DFT results

At the DFT-PBEsol level, the band of the O-H stretch of OH bonded to Ga (2 modes per cell) at the reacting site after the step O-H* + MoO2Cl2 → O-MoO2Cl* + HCl on GaAs(110) surface with each top-layer Ga capped by one OH and each top-layer As by one H (computational cell 1.4 nm² in area) (remark: the product may have lower forms) shows a harmonic wavenumber (intensity-weighted mean) of 3678 cm-1.